With transition-state theory on rev-vdW-DF2//r2SCAN+rVV10, we obtain for the reaction SiH3Cl(g) → SiH2Cl* + H* (dissociative adsorption) at the two atoms of one dimer (bare Ge and bare Ge) on Ge(001)-(2×1) with all other surface sites capped by H (2.56 nm² simulation cell) (remark: r2SCAN+rVV10 missed its lab check on barriers) a log10 of the rate in s⁻¹ per unoccupied site for gas-phase reactant at 1 Torr crossing the barrier at 300 °C of -0.3, a log10 of the rate in s⁻¹ per unoccupied site for gas-phase reactant at 1 Torr crossing the barrier at 400 °C of 0.0, a log10 of the rate in s⁻¹ per unoccupied site for gas-phase reactant at 1 Torr crossing the barrier at 500 °C of 0.3, a lg(k/s⁻¹), adsorbed state → TS, at 300 °C of 7.0, a lg(k/s⁻¹), adsorbed state → TS, at 400 °C of 7.7 and a lg(k/s⁻¹), adsorbed state → TS, at 500 °C of 8.3. With transition-state theory on r2SCAN+rVV10, we obtain for the reaction Al(CH3)3(g) + H* → Al(CH3)2* + CH4(g) (exchange with a surface group; the two bonds swap partners) at a surface Si atom on 4H-polytype SiC(0001) covered by H (0.98 nm² simulation cell) (remark: not checked against measurements) a log10 of the rate in s⁻¹ per unoccupied site for gas-phase reactant at 1 Torr crossing the barrier at 1100 °C of -4.8, a log10 of the rate in s⁻¹ per unoccupied site for gas-phase reactant at 1 Torr crossing the barrier at 1350 °C of -4.0 and a log10 of the rate in s⁻¹ per unoccupied site for gas-phase reactant at 1 Torr crossing the barrier at 1600 °C of -3.4.